Calculated properties

[r²SCAN] Ge4S2SeTe (#160), ordered, space group R3m, 10% unlike pairs: density of electronic states g(E) within roughly 0.4 eV on either side of the Fermi level = 0.062 states/eV per atom, energy difference ΔE with respect to the R3m arrangement having 20% dissimilar-atom pairs = 1.910 meV per atom
[PBEsol+SOC] Co-Ni-Sn compound Co2NiSn (#123): density of electronic states g(E) within roughly 0.2 eV on either side of the Fermi level = 1.316 states/eV per atom, largest on-site spin moment = 1.005 μB, largest absolute orbital contribution to an atom's magnetic moment = 0.060 μB